Al2Mo3TaW2 (#107); LAK (remark: doubtful: it includes the strain energy of another functional's geometry); energy of mixing from Ta2WAl and Mo2WAl in the P4/mmm structure: 25.67 meV/atom